Calculated properties

| compound | space group | method | reflectivity (450 nm) [%] | reflectivity (550 nm) [%] | reflectivity (633 nm) [%] | reflectivity (650 nm) [%] |
|---|---|---|---|---|---|---|
| ZrPt2Zn2 | P2_1/m | r2SCAN | 48 | 47 | 51 | 51 |